Simulation summary

Crystal & Method & Remark & Conduction-band offset ΔE_c (barrier for electrons) [eV] \\
\hline
GaN with an a-Al₀.₉Sr₀.₁O₁.₄₅ overlayer & r2SCAN with hybrid band edges & a learned potential made the glass; this method failed a lab check: barrier for electrons & 2.27 \\